Within DFT (r2SCAN), LiInRh₄O₈ in F4̄3m, cubic (remark: signs depend on the cell's orientation) is found to have a second-order non-linear optical coefficient d14 of 17.0 pm/V. Ca2ZnP2 in Cmc21 was studied in DFT (r2SCAN) (remark: signs depend on the cell's orientation), where its second-order non-linear optical coefficient d33 equals -13.3 pm/V, its second-order non-linear optical coefficient d32 equals -5.53 pm/V and its second-order non-linear optical coefficient d31 equals 3.65 pm/V. C₁₂H₆N₄O₂Zn in Pc, monoclinic was studied in DFT (r2SCAN) (remark: signs depend on the cell's orientation), where its second-order non-linear optical coefficient d12 equals -2.56 pm/V, its second-order non-linear optical coefficient d32 equals 1.95 pm/V, its second-order non-linear optical coefficient d11 equals 0.71 pm/V, its second-order non-linear optical coefficient d33 equals 0.31 pm/V, its second-order non-linear optical coefficient d13 equals -0.06 pm/V and its second-order non-linear optical coefficient d31 equals 0.02 pm/V. Cu₃VTe₂Se₂ in Cmm2, orthorhombic was studied in DFT (r2SCAN) (remark: signs depend on the cell's orientation), where its second-order non-linear optical coefficient d31 equals 25.1 pm/V, its second-order non-linear optical coefficient d33 equals -17.4 pm/V and its second-order non-linear optical coefficient d32 equals -3.60 pm/V.